| Formula | Space group | Theory | Bulk modulus B [GPa] |
|---|---|---|---|
| La2Br4ICl | Amm2 | PBEsol | 14 |
| PbThRbCsS4 | P2/m | PBEsol | 40 |
| InTi3B4 | Pmmm | PBEsol | 181 |
| HgCd4S4Se | R3m | PBEsol | 59 |
| RbGeSbI6 | P312 | SevenNet-0 (machine-learned potential) | 7 |
| Cu2MgSiS4 | I-42m | PBEsol | 84 |
| VNbTiN3 | Cm | PET-OMAD-S (machine-learned potential) | 285 |
| MgTeO4 | I-4 | PBEsol | 10 |
| SnGeSi4 | P3m1 | PBEsol | 76 |
| PtCu2Ni3 | C2/m | PBEsol | 215 |
| PtLi5 | P-62m | MACE-MPA-0 (machine-learned potential) | 28 |
| CaPdTe | I41md | PET-OMAD-S (machine-learned potential) | 65 |
| Al4InP3As2 | I-4m2 | GFN1-xTB (tight binding) | 67 |
| Mo2VS3Se3 | P3m1 | rVV10 | 46 |
| CsK2P | Fm-3m | PBEsol | 17 |
| SrCs2S2O8 | R-3m | PBEsol | 29 |